- CsSmGeS4 (space group P212121): r2SCAN+rVV10 mean Cs Bader volume 38.5 Å3, mean Sm Bader volume 17.9 Å3, mean Ge Bader volume 12.1 Å3, mean S Bader volume 31.2 Å3